At the DFT-r2SCAN level, tetragonal Pt3RuCa2Si4 (#115) shows a Fermi-level density of states of 0.39 per eV per atom. According to DFT-r2SCAN, trigonal CoNa2Te2F (#164) has a Co 3d orbital occupancy per atom of 7.9, a band center ε_3d − EF of occupied Co states of -2.12 eV, a Te 5s orbital occupancy per atom of 1.8, a band center ε_5s − EF of occupied Te states of -11.93 eV, a Te 5p orbital occupancy per atom of 4.5 and a band center ε_5p − EF of occupied Te states of -3.61 eV. According to DFT-r2SCAN, trigonal Cr8WTa3 (#156) has a W-site Vzz of 0.48 ×10²¹ V/m² and a tungsten electric field gradient (EFG) asymmetry parameter of 0.00. At the DFT-r2SCAN level, rhombohedral Pt3Pd5 (#166) shows an avg. Bader vol. (Pd) of 14.3 Å3 and an avg. Bader vol. (Pt) of 16.3 Å3. At the r2SCAN+rVV10 level, monoclinic C7H7ClCoN2O4 (#15) shows a Co-site Vzz of 10.8 ×10²¹ V/m², a cobalt electric field gradient (EFG) asymmetry parameter of 0.31, a Co NQCC (absolute value) of 110 MHz, a Co NQR frequency ν_NQR (highest line) of 23.3 MHz, a N-site Vzz of -4.60 ×10²¹ V/m² and a nitrogen electric field gradient (EFG) asymmetry parameter of 0.02. According to DFT-r2SCAN, Ba2ZnAl4Si3 (P-4m2) has a wavelength of the reflectance dip of 440 nm and a dip reflectance of 53 %. According to DFT-r2SCAN, Ni4ZnGa3 (P4/mmm) has an absorptive part ε2 of the interband dielectric function averaged from 800 to 2500 nm of 5.1. At the DFT-r2SCAN level, monoclinic NiCa2H4 (#15) shows a formation energy of -0.6 eV/atom. At the r2SCAN+rVV10 level, monoclinic GaAgNaCl5 (#15) shows a Ga-site Vzz of 2.49 ×10²¹ V/m², a gallium electric field gradient (EFG) asymmetry parameter of 0.43, a Ga NQCC (absolute value) of 10.3 MHz and a Ga NQR frequency ν_NQR (highest line) of 5.30 MHz. At the DFT-r2SCAN level, monoclinic SbP5 (#11) shows an average Sb Bader charge of 0.79 e and an average P Bader charge of -0.16 e. At the DFT-r2SCAN level, monoclinic ScAgBaS3 (#11) shows an elastic constant C11 of 67.4 GPa, an elastic constant C12 of 33.9 GPa, an elastic constant C13 of 43.4 GPa, an elastic constant C22 of 113 GPa, an elastic constant C23 of 39.3 GPa and an elastic constant C33 of 101 GPa. According to DFT-r2SCAN, monoclinic Ga2PtCa2 (#12) has an average volume per atom of 23 Å³ per atom. At the DFT-r2SCAN level, monoclinic NpCs2B2O7 (#15) shows a conduction-band effective mass of 15.00 m₀. According to r2SCAN+U, tetragonal NbNiSr2O6 (#87) has a formation energy of -2.7 eV/atom. According to DFT-r2SCAN, orthorhombic Ga4PtBa (#63) has an ε2^inter(3 eV) of 8.9 and an ε2^inter(5 eV) of 5.5. According to r2SCAN+rVV10, RbBaYCl6 (P-31c) has an average Rb Bader charge of 0.88 e, an average Ba Bader charge of 1.63 e, an average Y Bader charge of 2.19 e and an average Cl Bader charge of -0.78 e.